* isolated slab with 6 metal-atom layers built from bulk P21/c ZrO2 in the (-111) orientation, 2 H2O on each face, 2 Y_Zr + 1 V_O per 44 Å² cell, dopants in the subsurface cation layer: r2SCAN+rVV10 (remark: not checked against measurements) E_sol (from bixbyite Y2O3, releasing m-ZrO2) 0.484 eV per Y
* free-standing Hf0.5Zr0.5O2 slab (parent phase: tetragonal P42/nmc, orientation: (101), cation layers: 6), indexed on a 3.6 × 3.6 × 5.2 Å cell, Hf and Zr in alternate planes, 1×2 cell, bare, doped with 2 Y for Hf and 1 O vacancy per 90 Å² cell, dopants in the outermost cation layer at the face with the lower vacuum level before doping: one-shot HSE06 on r2SCAN+rVV10 orbitals and geometries (remark: not checked against measurements; the doped film is only metastable) E_sol (from bixbyite Y2O3, releasing m-HfO2) -1.001 eV per Y